Simulation summary

Within PBEsol on HSE06 geometries, the scandium-hydrogen pair (Sc(Hf)–Hᵢ) in m-HfO₂ (charge +1, spin 1/2, about C1 symmetry, nucleus: O with 3 Hf at 2.05 to 2.13 Å, 2.72 Å from the atom with the most spin) is found to have an isotropic ¹⁷O hyperfine coupling a of -3.94 MHz, an axial ¹⁷O hyperfine coupling b (A∥ = a + 2b) of -11.3 MHz, a quadrupole coupling eQVzz/h of ¹⁷O of 0.92 MHz and a net spin on the atom (in its Voronoi cell) of 0.072 electrons.
The chlorine-tantalum pair (Cl(O)–Ta(Zr)) in monoclinic ZrO₂ (charge +1, spin 1/2, on the O site with 3 Zr at a mean 2.09 Å, about C1 symmetry, nucleus: O with 2 Zr at 2.08 to 2.11 Å and 1 Ta at 2.10 Å, 2.1 Å from the atom with the most spin) was studied in DD-PBE0 on HSE06 geometries, where its isotropic ¹⁷O hyperfine coupling a equals 2.27 MHz, its axial ¹⁷O hyperfine coupling b (A∥ = a + 2b) equals -4.76 MHz, its quadrupole coupling eQVzz/h of ¹⁷O equals -2.44 MHz and its net spin on the atom (in its Voronoi cell) equals 0.050 electrons.